Computed values

| Formula | Symmetry | Method | Net moment [μB/atom] |
|---|---|---|---|
| hexagonal HgS | P6₃/mmc, #194 | r2SCAN+D4 | 0.0 |